Compound; Symmetry; Case; Functional; Remark; Result
wurtzite GaN; P6₃mc, no. 186; F_N–V_Ga pair, charge +2, spin 3/2, about Cs symmetry, nucleus: Ga with 4 N at 1.93 to 1.94 Å, 1.93 Å from the atom with the most spin, mean of 2 alike, the higher in isotropic coupling's size of 2 such; DD-PBE0 on HSE06 geometries; "a state with opposed spins is lower; the ground state is unsure; the isotropic part lacks core polarization"; "⁶⁹Ga isotropic hyperfine coupling -35.1 MHz; axial hyperfine coupling constant b of ⁶⁹Ga (with A∥ = a + 2b) -0.47 MHz"
aqueous cleavage of the Si-O bond of Si(OPO(OH)2)(OSiH3)2-OSiH3 (a cluster model of SiO2) by HF with H3O⁺; -; reactants plus 3 explicit H2O, preformed etchant complex conc. 1 M, associative mechanism; r2SCAN-D4/SMD//B3LYP-D4; this method missed its lab check; "G(reactant complex) − G(separated reactants) at 25 °C 2.0 kJ mol⁻¹; Gibbs free energy of the first transition state (Si-F bond formation and H transfer) relative to the separated reactants at 25 °C 40.8 kJ mol⁻¹; Gibbs free energy at 25 °C of adduct intermediate Int1 referenced to the infinitely separated reactants 14.1 kJ mol⁻¹; ΔG of TS2 vs. separated reactants (H transfer, 25 °C) 26.4 kJ mol⁻¹; ΔG(separated reactants → adduct Int2) at 25 °C 16.9 kJ mol⁻¹; Gibbs free energy of TS3 (Si-O bond cleavage) relative to the separated reactants at 25 °C 22.7 kJ mol⁻¹"